With MACE-MPA-0 (machine-learned potential), we obtain for NiAg₂Al₃ (P3m1, trigonal) an elastic constant C44 of 25.56 GPa, a Poisson's ratio (Hill average) of 0.352, a longitudinal speed of sound in a polycrystal of 4.518 km/s, a transverse speed of sound in a polycrystal of 2.158 km/s and an elastic Debye temperature of 289.4 K. Calculations on MgCuZn₂O₄ (I4̄2m, tetragonal) with MACE-MPA-0 (machine-learned potential) yield an elastic constant C44 of 51.12 GPa and a Poisson's ratio (Hill average) of 0.388. With PET-MAD-S 1.6 (machine-learned potential), we obtain for Zn₄Mg₃Se₃Te₄ (R3m, rhombohedral) an elastic constant C44 of 16.49 GPa, a Poisson's ratio (Hill average) of 0.302, a longitudinal speed of sound in a polycrystal of 3.923 km/s, a transverse speed of sound in a polycrystal of 2.090 km/s and an elastic Debye temperature of 229.3 K. Calculations on ScMn₃Cu₁₂ (P4/mmm, tetragonal) with MACE-MPA-0 (machine-learned potential) (remark: not the ground state) yield an elastic constant C44 of 68.58 GPa, a Poisson's ratio (Hill average) of 0.344, a longitudinal speed of sound in a polycrystal of 4.775 km/s, a transverse speed of sound in a polycrystal of 2.328 km/s and an elastic Debye temperature of 329.6 K. Calculations on PdPtLiZn (I4/mmm, tetragonal) (using the PdPtAuZn cell parameters) with PET-OMAD-S (machine-learned potential) yield an elastic constant C44 of 45.63 GPa, a Poisson's ratio (Hill average) of 0.274, a longitudinal speed of sound in a polycrystal of 3.201 km/s, a transverse speed of sound in a polycrystal of 1.785 km/s and an elastic Debye temperature of 241.0 K. With MACE-MPA-0 (machine-learned potential), we obtain for LaPtPdIn (P6₃mc, hexagonal) an elastic constant C44 of 29.86 GPa, a Poisson's ratio (Hill average) of 0.309, a longitudinal speed of sound in a polycrystal of 3.377 km/s, a transverse speed of sound in a polycrystal of 1.775 km/s and an elastic Debye temperature of 208.5 K. With MACE-MPA-0 (machine-learned potential), we obtain for Ba₇AlBi₂O₂ (I4/mmm, tetragonal) an elastic constant C44 of 13.46 GPa, a Poisson's ratio (Hill average) of 0.277, a longitudinal speed of sound in a polycrystal of 3.114 km/s, a transverse speed of sound in a polycrystal of 1.728 km/s and an elastic Debye temperature of 173.6 K. With r2SCAN meta-GGA, we obtain for TiOF2 (P4/mmm) an elastic constant C44 of 47.22 GPa, a Poisson's ratio (Hill average) of 0.278, a longitudinal speed of sound in a polycrystal of 9.019 km/s, a transverse speed of sound in a polycrystal of 4.998 km/s and an elastic Debye temperature of 687.4 K. With MACE-MPA-0 (machine-learned potential), we obtain for Sr₃NiNb₂O₉ (strontium nickel niobate) (P3̄m1, trigonal) an elastic constant C44 of 70.16 GPa, a Poisson's ratio (Hill average) of 0.281, a longitudinal speed of sound in a polycrystal of 6.579 km/s, a transverse speed of sound in a polycrystal of 3.630 km/s and an elastic Debye temperature of 509.0 K. With Stillinger-Weber (force field), we obtain for ordered HgSe₀.₁₂₅Te₀.₈₇₅ (R3m, rhombohedral) an elastic constant C44 of 13.35 GPa, a Poisson's ratio (Hill average) of 0.346, a longitudinal speed of sound in a polycrystal of 2.788 km/s, a transverse speed of sound in a polycrystal of 1.351 km/s and an elastic Debye temperature of 141.0 K. With PET-OMat-S+D3(BJ) (machine-learned potential), we obtain for Ag₃CuAl₄Te₈ (P4̄, tetragonal) an elastic constant C44 of 22.53 GPa, a Poisson's ratio (Hill average) of 0.354, a longitudinal speed of sound in a polycrystal of 3.667 km/s, a transverse speed of sound in a polycrystal of 1.744 km/s and an elastic Debye temperature of 189.6 K. With MACE-MPA-0 (machine-learned potential), we obtain for Hf2MoCd (P4/mmm) an elastic constant C44 of 66.34 GPa, a Poisson's ratio (Hill average) of 0.298, a longitudinal speed of sound in a polycrystal of 4.035 km/s, a transverse speed of sound in a polycrystal of 2.164 km/s and an elastic Debye temperature of 265.1 K.